First-principles data

Formula	Space group	Method	Remark	Formation enthalpy [eV atom⁻¹]	experiment
ordered ZnS$_{0.625}$Te$_{0.375}$	P3m1	PET-MAD-S 1.6 (machine-learned potential)	-	-0.79	-
Se8 Sn3 Zn5	R$\bar{3}$m	DFT-HSE06	-	-0.45	-
ZnSe	Fm-3m	PET-OMAD-S (machine-learned potential)	-	-0.42	ZnSe (F-43m): formation enthalpy = -163 kJ/mol (298 K)
Mg1 Pt2 Ta1	P4/mmm	MS-B86bl	-	-0.78	-
Ba1 Cu1 In1	P$\bar{6}$m2	SG4	-	-0.14	-
Hf2 Ni1 Ru1	P4/mmm	MS-PBEl	doubtful: it includes the strain energy of another functional's geometry	-0.61	-
Bi1 Ca1 I1 O2	I4mm	DFT-PBEsol	-	-1.93	-
Mg1 Rb1 Sb1	P4/nmm	DFT-r2SCAN	-	-0.74	-
C3 Si1 Ti1 W1	P3m1	DFT-r2SCAN	-	0.02	-
TiWSi4	F222	rev-vdW-DF2	-	-0.35	-
Cs1 S1 Sb1 Te1	R3m	SevenNet-l3i5 (machine-learned potential)	-	-0.60	-
Rb3Li2I5	Immm	SevenNet-l3i5+D3(BJ) (machine-learned potential)	-	-1.63	-